DFT results

- zinc telluride, diffusion of interstitial vanadium, charge state +2, unpaired electrons: 3: HSE06 (remark: The search reached its limit of time before it had tried every likely hop, so a lower path is likelier than usual; this method missed its lab check) migration barrier (in all three dimensions) 1.46 eV
- dolomite-type barium titanium borate, point defect Be_B: r2SCAN with HSE06 band edges (remark: further charges may be stable; The perfect crystal gains by a distortion that a defect or a carrier set off in another calculation, so it is probably unstable at 0 K, and these numbers are for the undistorted form) unpaired electrons (charge +2) 1, unpaired electrons (charge 0) 1, unpaired electrons (charge -1) 0.00